## (O2)_i in amorphous In–Ga–Zn–O (In:Ga:Zn = 5:1:3)
r2SCAN meta-GGA results
remark: a learned potential made the glass; not checked against measurements, and a related check on crystals missed; the sites that gave a value needn't be typical
standard deviation over sites beside voids of the effective correlation energy U: 0.22 eV

## Si(100)-(2×1):H with one H per dimer atom, reaction Si-H* + HfCp(OMe)3 → Si-Hf(C5H5)(OMe)2* + MeOH (HfCp(OMe)3 = (cyclopentadienyl)trimethoxohafnium), cell footprint 1.18 nm²
r2SCAN+rVV10 results
remark: this method missed its lab check on barriers
activation energy Ea referenced to the adsorbed state: 1.14 eV
ETS − E(separated reactants): 0.59 eV

## amorphous InGaZnO4 with a low mass density of 4.75 g cm⁻³, O atom (neighbours Zn at 1.90 Å (which has 4 O), Zn at 1.95 Å (4 O), In at 2.08 Å (5 O), Zn at 2.15 Å (3 O); 3.63 Å from the defect) at an O vacancy holding one H (charge +1; as H on metal; the missing O was bonded to 2 In and 1 Ga; nearest metals Ga at 1.9 Å, In at 2.4 Å, In at 2.9 Å, Zn at 3.3 Å and Zn at 4.0 Å)
r2SCAN meta-GGA results
remark: such values missed their lab check; a learned potential made the glass; the sign means little, as η is near 1
¹⁷O quadrupole coupling C_Q (eQV_zz/h): -2.33 MHz
asymmetry parameter of the nuclear quadrupole interaction: 0.98

## quartz (O2Si) (P3_221), Si-site Ge neighboring interstitial H, charge 0, spin 1/2, about C1 symmetry, nucleus: O with 1 Si at 1.62 Å and 1 Ge at 1.76 Å, 1.76 Å from the atom with the most spin
HSE06 hybrid DFT results
remark: this charge is never the stable one
principal component of A(¹⁷O) with the smallest absolute value: -31.2 MHz
¹⁷O HFC principal value Aii (second largest in magnitude): -31.8 MHz
¹⁷O A-tensor eigenvalue of largest magnitude: -95.4 MHz
core contribution to the ¹⁷O Fermi contact term: 16.7 MHz